Computed values

| Crystal | Symmetry | Case | Theory | Remark | Result |
|---|---|---|---|---|---|
| KPd8Se4Br8 | P-4m2 | (001) surface, slab: large | RPBE | relaxed again to a volume 13% larger than its try's | ΔE_H2O* (RPBE) -0.39 eV |
| (001) Ni23Pt19 surface | Cmmm | slab: large | RPBE | - | ΔE_H2O* (RPBE) -0.06 eV |
| (210) WCoB surface | Pnma | slab: large | RPBE | - | ΔE_H2O* (RPBE) -0.65 eV; ΔE_NH3* (RPBE) -1.08 eV; H2O adsorption energy minus NH3 adsorption energy using the RPBE functional 0.43 eV |
| (111) Ni8Pt8B surface | I4/mmm | slab: large | RPBE | - | ΔE_H2O* (RPBE) -0.45 eV; ΔE_NH3* (RPBE) -1.24 eV; H2O adsorption energy minus NH3 adsorption energy using the RPBE functional 0.79 eV |
| (001) Ba20OTe19 surface | P-1 | - | RPBE | - | ΔE_H2O* (RPBE) -0.50 eV |
| (110) FeCoAlSi surface | F-43m | slab: large | RPBE | - | ΔE_H2O* (RPBE) -0.21 eV |
| CsTi2TaS6 | P63/mcm | (0001) surface | RPBE | - | ΔE_H2O* (RPBE) -0.55 eV |
| (2-1-14) Ba21OSe6S8F12 surface | P-31m | - | RPBE | - | ΔE_H2O* (RPBE) -0.50 eV |